DFT results

compound & symmetry & theory & result \\
\hline
La$_{2}$AlTaO$_{7}$ & Cmmm & SevenNet-0+D3(BJ) (machine-learned potential) & lowest ω$_{opt}$(Γ) (< 0 if imaginary) -306.3 cm⁻¹ \\
AlGa$_{4}$P$_{3}$As$_{2}$ & R3m & PET-OMat-S (machine-learned potential) & heat of formation -0.42 eV atom⁻¹ \\
HgZn$_{2}$SeTe$_{2}$ & P3m1 & Stillinger-Weber (force field) & lowest ω$_{opt}$(Γ) (< 0 if imaginary) 42.06 cm⁻¹ \\
Hg$_{2}$Ge & Fm$\bar{3}$m & GGA-PBE & average DOS within approximately ±0.2 eV of the Fermi level 0.401 states/eV per atom; average electron speed at the Fermi level 8.838 10⁵ m/s \\